Simulation summary

1. methylated amorphous SiO2 with 2.8 Si-CH3/nm² and 1.4 OH/nm² (model of SiOCH), reaction O-H* + TiCl4 → O-TiCl3* + HCl, 1.45 nm² periodic slab, gas held at 10 Pa: transition-state theory on rev-vdW-DF2//r2SCAN+rVV10 (remark: this method missed its lab check on sticking probabilities; one patch of a glass that a learned potential made; the slab may have a lower form) Arrhenius parameter E_a for the rate constant from the adsorbed state at 250 °C 0.36 eV, log k (base 10, k in s⁻¹) for the surface reaction from the adsorbed state at 250 °C 9.2, log10(k_rev/s⁻¹) at 250 °C 6.6, base-10 logarithm of the reactive sticking coefficient, 250 °C -4.5